DFT results

ωB97M-V//ωB97X-D3(BJ) gives the gas-phase silylation Cu(acac)2 + SiH4 → Cu(SiH3)(acac) + Hacac (Hacac: acetylacetone (enol), acac: acetylacetonate) (remark: not checked against measurements) a ΔH_r(T = 298 K) of 124.0 kJ mol⁻¹, a ΔG of reaction at 100 °C and 1 bar of 99.8 kJ mol⁻¹, a ΔG of reaction at 200 °C and 1 bar of 93.2 kJ mol⁻¹, a ΔG of reaction at 300 °C and 1 bar of 86.5 kJ mol⁻¹ and a ΔG of reaction at 400 °C and 1 bar of 79.9 kJ mol⁻¹. binary-encounter-Bethe (BEB) theory on Hartree-Fock orbitals with an ωB97M-V threshold predicts that gaseous HfF(OH)3 (name: fluorotrihydroxohafnium) (remark: not checked against measurements; Hartree-Fock's electronic state may differ from DFT's) has a Maxwellian-averaged ionization rate coefficient at an electron temperature of 2 eV of 6.8e-17 m³/s, a Maxwellian-averaged ionization rate coefficient at an electron temperature of 3 eV of 8.2e-16 m³/s, a Maxwellian-averaged ionization rate coefficient at an electron temperature of 5 eV of 7.4e-15 m³/s and a Maxwellian-averaged ionization rate coefficient at an electron temperature of 10 eV of 4.9e-14 m³/s. HSE06 on r2SCAN geometries predicts that an O atom (bonded to 2 In, 1 Ga and 1 Zn; 3.25 Å from the defect) at interstitial H (charge +1; as a hydroxyl; nearest metals Zn at 2.2 Å, Zn at 2.4 Å, Zn at 2.7 Å, In at 2.7 Å and In at 2.9 Å) in non-crystalline InGaZnO4 (remark: such values missed their lab check; a learned potential made the glass) has a C_Q(¹⁷O) of -2.86 MHz. HSE06 on r2SCAN geometries predicts that an In atom (bonded to 6 O; 2.87 Å from the defect) at interstitial H (charge -1; as H on metal; nearest metals Zn at 1.7 Å, Zn at 1.7 Å, Zn at 1.8 Å, In at 2.9 Å and Zn at 3.3 Å) in a-InGaZnO (In:Ga:Zn = 5:1:6) (remark: such values missed their lab check, which had only other elements; a learned potential made the glass; usually not the lowest form at this charge; includes a lasting rearrangement of the glass) has a C_Q(¹¹⁵In) of 203 MHz. HSE06 gives Hf-site Au in m-HfO2 (charge -2, spin 1/2, about C1 symmetry, nucleus: O with 2 Hf at 1.99 to 2.06 Å and 1 Au at 2.08 Å, 2.08 Å from the atom with the most spin) an integrated p spin density inside the atomic PAW sphere of 0.092 electrons. r2SCAN-D4//ωB97X-D3(BJ) gives gaseous Ni(CO)2(NMe3) (name: dicarbonyl(trimethylamine)nickel) (remark: not checked against measurements; the double hybrid and the other functionals disagree; more diffuse functions might bind the anion more; the ion is at best metastable; a dipole-bound anion wouldn't show in this basis) an adiabatic electron affinity of 0.21 eV. rev-vdW-DF2 gives CH3C(CH)NCHCHNC(CH)CH3(ads) on NiAl(110) with Al/Ni termination a net atoms-in-molecules (AIM) charge of the adsorbate of -2.36 e, an adsorption-induced work function change at a coverage of one adsorbate per 1.64 nm² of -0.86 eV and a largest harmonic frequency of the adsorbed species of 3058 1/cm. RPBE//rev-vdW-DF2 gives the reaction cyclo[C(CH(CH3)2)CH(O)CHC(CH2)CHCH]* + O* → cyclo[C(C(CH3)2)CH(O)CHC(CH2)CHCH]* + OH* on Ru(0001) a reaction barrier referenced to the separately adsorbed reactants of 1.57 eV. r2SCAN predicts that the O-Al pair (O_{i}–Al_{La}) in hexagonal La2O3 (P-3m1) (lowest-energy configuration for each charge state) (remark: the pair may not be bound; not checked against measurements) has a (2-/0) transition level above the valence band of 1.20 eV, a pressure coefficient of the (0/-2) charge transition level with respect to the valence band edge of 22 meV/GPa and a pressure dependence of the (0/-2) level depth below E_C, d(E_C − E_T)/dP of -20 meV/GPa. PBEsol (partly with r2SCAN force constants) + T-matrix and Boltzmann transport gives Ge-site Zn in zinc-blende Ge0.5Si0.5 (modeled as ordered, charge state q = -2, no phonon scattering by electrons or holes) (remark: the same calculation in r2SCAN missed its lab check on dopants that give free carriers; the real, disordered material conducts heat much less well) a k_L (300 K, defect conc. 1e17 cm⁻³) of 109 W m-1 K-1, a phonon heat conductivity for 1 × 10¹⁸ defects per cubic centimetre at 300 K of 108 W m-1 K-1, a lattice thermal conductivity (LTC) with 1 × 10^19 defects/cm^3 at T = 300 K of 103 W m-1 K-1, a lattice thermal conductivity (LTC) with 1 × 10^20 defects/cm^3 at T = 300 K of 75.4 W m-1 K-1 and a k_L (300 K, defect conc. 1e21 cm⁻³) of 35.5 W m-1 K-1. transition-state theory on r2SCAN+rVV10 gives the reaction Hf-N-H* + AlMe3 → Hf-N-AlMe2* + CH4 (next cycle's ligand exchange; following N-H* + HfCl4 → N-HfCl3* + HCl and then N-HfCl3* + NH3 → N-HfCl2(NH2)* + HCl and then N-HfCl2(NH2)* + NH3 → N-HfCl(NH2)2* + HCl and then N-HfCl(NH2)2* + NH3 → N-Hf(NH2)3* + HCl; the grafted Hf is bonded to one N and two NH2 of the surface) on NH2/NH-terminated β-Si3N4(0001) (6.0 NH2 nm⁻², 6.0 NH nm⁻²) (A = 1.50 nm² per surface cell) (remark: this method missed its lab check on barriers) a log10 k (s⁻¹) for barrier crossing from the adsorbed state, 100 °C of -3.4, a log10 k (s⁻¹) for barrier crossing from the adsorbed state, 200 °C of -0.1, a log10 k (s⁻¹) for barrier crossing from the adsorbed state, 300 °C of 2.1 and a log10 k (s⁻¹) for barrier crossing from the adsorbed state, 400 °C of 3.6. HSE06 predicts that Mo on Te's site beside a vacancy of Te in the same plane in free-standing monolayer 2H-MoTe2 (remark: the same atoms are lower as another defect; the spin is unsure; may be a broken-symmetry spin state; such sites, shapes and spins missed their lab check) has a M_tot (spin only, q = +2) of 0.0 μB, a M_tot (spin only, q = 0) of 0.0 μB, a M_tot (spin only, q = -1) of 1 μB and a M_tot (spin only, q = -2) of 2 μB. r2SCAN on HSE06 geometries predicts that Si-site B in zircon-type HfSiO4 (charge 0, spin 1/2, about Cs symmetry, nucleus: O with 1 B at 1.45 Å and 2 Hf at 2.14 to 2.22 Å, 2.5 Å from the atom with the most spin, mean of 2 alike) (remark: in a test radical the isotropic part was over 25% off the all-electron value) has an isotropic ¹⁷O HFCC of -7.58 MHz and an electron–nuclear dipolar coupling constant T for ¹⁷O (A∥ = A_iso + 2T) of -12.3 MHz. LAK on r2SCAN geometries predicts that a Ga atom (bonded to 4 O; 3.54 Å from the defect) at an O vacancy (charge 0; the missing O was bonded to 2 Ga and 2 Zn; nearest metals Ga at 1.6 Å, Ga at 1.7 Å, Zn at 2.6 Å, Zn at 2.8 Å and Zn at 3.3 Å) in a-GaZnO (Ga:Zn = 1:2) (remark: such values missed their lab check; a learned potential made the glass; includes a lasting rearrangement of the glass) has a nuclear quadrupole coupling constant C_Q of ⁷¹Ga of -23.6 MHz. r2SCAN + T-matrix and Boltzmann transport predicts that interstitial H in wurtzite AlN (P63mc) (charge +1, no free-carrier scattering, 1e20 defects/cm³, averaged over directions) (remark: this method missed its lab check on dopants that give free carriers; the defect's scattering is probably a little low; rough, as an atom is too loosely held to be harmonic) has a lattice thermal conductivity κ_L at 200 K of 201 W m-1 K-1, a lattice thermal conductivity κ_L at 400 K of 107 W m-1 K-1 and a lattice thermal conductivity κ_L at 600 K of 76.4 W m-1 K-1. r2SCAN+rVV10 gives NH3 on bare Si(111)-(2×2) featuring adatoms and rest atoms (0.65 intact molecules per nm²) a net QTAIM charge of the adsorbate of 0.04 e and an adsorption-induced vacuum level shift of -1.25 eV. r2SCAN gives Zr-site Os in monoclinic ZrO2 (N↑ − N↓ equivalent to 1 μB at q = -3 and 0 μB at q = -4, higher-lying local minimum at q = -3) (remark: one charge is never the lowest (negative U); such values missed their lab check) a reorganisation energy λ for q = -3, starting at the q = -4 equilibrium geometry of 0.81 eV, a Huang–Rhys factor in charge state -3, starting from the geometry of charge state -4 of 18, an effective phonon energy ħΩ in charge state -3, along the -3/-4 configuration coordinate of 36 meV, a reorganisation energy λ for q = -4, starting at the q = -3 equilibrium geometry of 0.78 eV, a Huang–Rhys factor in charge state -4, starting from the geometry of charge state -3 of 17 and an effective phonon energy ħΩ in charge state -4, along the -3/-4 configuration coordinate of 37 meV. r2SCAN-D4/SMD//B3LYP-D4 predicts that Si–Si bond cleavage by water in the Si cluster model SiH2(OH)-SiF3 in the aqueous phase (alt. to lowest path found, associative mechanism, pure H₂O, 3 additional explicit H₂O) (remark: this method missed its lab check; the vibrations don't confirm a saddle) has a Δ‡G at 25 °C (greatest increase from the reactants or any preceding local minimum) of 58.9 kJ mol⁻¹. PBEsol on r2SCAN+rVV10 geometries gives RP Ba2ZrO4 (stress-free I4/mmm structure, axes of the undistorted Ruddlesden-Popper cell, a ≤ b) (remark: not checked against measurements; functionals give different space groups) an avg. Ba Born effective charge (BEC, aa component) of 2.54 e, a mean Born charge of barium in the b direction of 2.54 e, an average c-axis Born charge of barium of 3.01 e, an avg. Zr Born effective charge (BEC, aa component) of 5.92 e, a mean Born charge of zirconium in the b direction of 5.92 e and an average c-axis Born charge of zirconium of 5.16 e. HSE06 on r2SCAN geometries gives a Zn atom (bonded to 4 O; 2.05 Å from the defect) at an O vacancy (charge 0; the missing O was bonded to 2 In, 1 Ga and 1 Zn; nearest metals Ga at 1.5 Å, In at 1.9 Å, Zn at 2.0 Å, In at 2.6 Å and Ga at 3.0 Å) in a-InGaZnO (In:Ga:Zn = 3:1:2) (remark: such values missed their lab check; a learned potential made the glass) a ⁶⁷Zn quadrupole coupling constant (C_Q) of 28.5 MHz. r2SCAN+rVV10 gives a neutral Ga atom on In's site in clean InN(10-10) (1.61 nm² cell) (remark: this method missed its lab check) a segregation energy from the sixth atomic layer to the top atomic layer, negative if favourable of -0.26 eV, a segregation energy from the sixth atomic layer to the second atomic layer, negative if favourable of -0.22 eV, a segregation energy, 6th atomic layer → 3rd atomic layer (negative = favourable) of 0.00 eV and an E(layer 4) − E(layer 6) of -0.03 eV. rev-vdW-DF2 predicts that the step in which adsorbed MoOCl4 and adsorbed SiCl3 react to give adsorbed MoOCl3 and adsorbed SiCl4 on Si-terminated tetragonal MoSi2(112) (remark: a lower path, on which other bonds change too, may exist; a much lower path may exist; further bonds break past the saddle) has a Mo–Cl distance in the transition state, breaking bond of 3.54 Å, a Cl-Si bond length in the transition state (forming bond) of 2.68 Å, an abs(ν_imag) at the TS, rigid slab of 63 1/cm, a net Bader charge of the adsorbate at the transition state of -1.90 e and a zero-point energy correction to the forward activation energy of -0.04 eV. r2SCAN predicts that C substituting for Ta in an off-center position in TaSi2 (P6222) (remark: not checked against measurements) has an E_f − E_f,min for C sites, Ta-rich limit bounded by zero native defect formation energy of 4.30 eV, an E_f − E_f,min for C sites, Si-rich limit bounded by zero native defect formation energy of 0.00 eV and a formation energy above that of the most favorable C site, for chemical potentials at the middle of their allowed range of 1.19 eV. PBEsol + transition-state theory with r2SCAN vibrations gives complex of one Al atom on an Cu site and one Cu vacancy in CuAl2 (I4/mcm) (remark: the same calculation in r2SCAN missed its lab check on diffusion in compounds) a log10 of the defect diffusivity in the basal plane in cm²/s at 300 °C of -15.2. r2SCAN+rVV10 predicts that the reaction [C4H9O3P]H* + HfCl4 → [C4H9O3P]HfCl3* + HCl at a full inhibitor layer of butylphosphonic acid (bound by BuPO3H2 → PC4H10O3* + ½ H2; 5.6 per nm²), less one molecule per cell, on clean (100) surface of TiN (A = 1.78 nm² per cell) (remark: an unconfirmed saddle) has an interatomic distance between the reacting hydrogen and chlorine atoms at the transition state of 1.39 Å, an interatomic distance between the reacting hafnium and oxygen atoms at the transition state of 2.06 Å, an interatomic distance between the reacting oxygen and hydrogen atoms at the transition state of 1.53 Å and an interatomic distance between the reacting hafnium and chlorine atoms at the transition state of 2.67 Å. r2SCAN on HSE06 geometries gives the H-H pair (H_{i}–H_{i}) in ordered Hf0.5Zr0.5O2 (Pc) (polar orthorhombic phase, Hf and Zr in alternate (001) planes, charge -1, spin 1/2, about C1 symmetry, nucleus: Hf with 7 O at 2.06 to 2.24 Å, 6.36 Å from the atom with the most spin, mean of 2 alike) (remark: this charge is never the stable one) a site spin magnetisation (Voronoi-cell integration) of 0.009 electrons. ωB97X-D3(BJ) predicts that the transition state of the gas-phase ligand exchange MoO2Cl2 + Si2H6 → MoH(O)2Cl + SiH3SiH2Cl (singlet path) has an imaginary-mode wavenumber (magnitude) of 224 1/cm, a Mo–Si bond length (additional bond between the reactants) of 3.17 Å, a MBO of the extra Mo–Si bond between the two reactants of 0.20 and a total Hirshfeld charge of the reactant 1 fragment of -0.06 e. PBE0-D3(BJ)/SMD//B3LYP-D4 with no outer waters gives the aqueous conversion of [SnCl(OH)(H2O)2] (seesaw, singlet) to [SnCl(OH)(H2O)] (trigonal pyramidal, singlet) (balancing H2O in the liquid state) (remark: not checked against measurements) a standard Gibbs free energy change at 25 °C of -7.1 kJ mol⁻¹. rev-vdW-DF2//r2SCAN+rVV10 gives the reaction C4H7O2* + H* → C3H8 + CO2* at a full inhibitor layer of butanoic acid (bound by nPrCOOH + OH* → C4H7O2* + H2O; 4.5 per nm²) on amorphous Al2O3 with 7.2×10¹⁴ OH/cm² (A = 1.11 nm² per cell) (remark: r2SCAN+rVV10 missed its lab check on layers' densities and losses; one patch of a glass that a learned potential made; the slab has a lower form) a reaction barrier of 2.46 eV. transition-state theory on optB88-vdW//r2SCAN+rVV10 gives the reaction [C5HF6O2]* + Ru(tmm)(CO)3 → [C5HF6O2]Ru(tmm)(CO)2* + CO (Ru(tmm)(CO)3 = tricarbonyl(trimethylenemethane)ruthenium) at a full inhibitor layer of hexafluoroacetylacetone (enol) (bound by Hhfac → C5HO2F6* + ½ H2; 2.7 per nm²) on bare Cu(111) (1.48 nm² cell, gas at 10 Pa) (remark: not checked against measurements; an unconfirmed saddle; the separated products may be too high; with estimated vibrations) a log10 of the net rate per site in s⁻¹ at 150 °C, for this reaction in the absence of competing ones of -21.5, a log10 of the net rate per site in s⁻¹ at 250 °C, for this reaction in the absence of competing ones of -17.5 and a log10 of the net rate per site in s⁻¹ at 350 °C, for this reaction in the absence of competing ones of -14.8. r2SCAN+rVV10 gives ethanethiol (EtSH) on the bare (110) facet of RuAl (coverage 1.00 per nm², reacted: split into C2H5S (on Ru) and H (on Ru), 1 S-H bond opened) (remark: this method missed its lab check; other products may be lower) an E_ads for reactive adsorption from the gas phase (negative if exothermic) of -3.15 eV. r2SCAN+rVV10 gives Sn-substituted anatase TiO2 (5 Sn on Ti sites per 8 formula units) (single SQS, zero stress, space group P2, ideal anatase axes with a ≤ b) (remark: not checked against measurements; includes local shifts around the defects) a mean Ti polar displacement ⟨u_a⟩ of 0.003 Å, a mean polar displacement Δ_Ti along b of 0.003 Å, a mean polar off-centring of titanium along the c axis of 0.000 Å and an ionic dipole moment per unit volume from formal charges of 0.1 μC/cm2.